First-principles data

Within r2SCAN+rVV10, a (101)-oriented tetragonal Ti2RuNi2Al5 surface in P4/mmm (t_film = 11.4 Å) is found to have a DOS near EF (about ±0.2 eV) of 0.629 states/eV per atom.
Within HSE, a slab cut parallel to the (110) plane of PdSn (about 10 Å thick, with lead in place of the outermost tin) is found to have a DOS near EF (about ±0.2 eV) of 0.270 states/eV per atom.
Within r²SCAN, a slab cut parallel to the (100) plane of Y3Sc7 (~8 Å thick ({110} of the parent cubic lattice), outermost Sc replaced by Hf) is found to have a DOS near EF (about ±0.2 eV) of 1.599 states/eV per atom.
Within HSE06+D3(BJ), a free-standing 2D crystal of monoclinic Hf2TaSe3Te3 in Cm (1-layer-thick film) is found to have a DOS near EF (about ±0.2 eV) of 0.297 states/eV per atom.
a (001)-oriented perovskite GdTiO3 surface (t_film = 5.3 Å) was studied in r²SCAN (remark: doubtful: the cells may be in different spin or electronic states, so their differences needn't come from the stated change), where its DOS near EF (about ±0.2 eV) equals 0.371 states/eV per atom and its spin polarization around the Fermi energy equals 26.06 %.
a (110)-oriented cubic ZrAuZn2 surface in Fm-3m (t_film = 6.7 Å) was studied in HSE, where its DOS near EF (about ±0.2 eV) equals 0.408 states/eV per atom.
Within r²SCAN, a (100)-oriented tetragonal YZrGe surface in P4/nmm (t_film = 8.3 Å) is found to have a DOS near EF (about ±0.2 eV) of 0.982 states/eV per atom.
a (110)-oriented cubic TiMnFeCo surface in F-43m (t_film = 8.1 Å) was studied in vdW-DF-C09 (remark: doubtful), where its DOS near EF (about ±0.2 eV) equals 0.974 states/eV per atom, its spin polarization around the Fermi energy equals -22.87 % and its maximum local spin moment equals 3.136 μ_B.